Calculations on trigonal Ni₇Ga₉ (P-3m1) with DFT-r2SCAN yield a net spin moment of 0.00 μ_B/atom.
With DFT-HSE06, we obtain for epsilon-In₂S₃ a net spin moment of 0.00 μ_B/atom.
With r2SCAN+rVV10, we obtain for SrZnCl4 (I41/a) a net spin moment of 0.00 μ_B/atom.
With DFT-PBE, we obtain for cubic Os₂ZrAl (Fm-3m) a net spin moment of 0.00 μ_B/atom.